{"formula": "CuInSe2", "sg": "#46", "case": "Ima2 ordering", "xc": "DFT-HSE06", "remark": "doubtful: it includes the strain energy of another functional's geometry", "formation energy [eV per atom]": -0.56, "experiment": "CuInSe2 (I-42d): formation enthalpy -200 kJ/mol"}
{"formula": "KAuO2", "sg": "#63", "xc": "DFT-PBEsol", "remark": "doubtful", "formation energy [eV per atom]": -0.77}
{"formula": "Pd4CuAgSn2", "sg": "P4/nmm", "xc": "DFT (LDA)", "remark": "doubtful: it includes the strain energy of another functional's geometry", "formation energy [eV per atom]": -0.39}
{"formula": "NaCaSbCl6", "sg": "#149", "xc": "DFT-r2SCAN", "formation energy [eV per atom]": -1.80}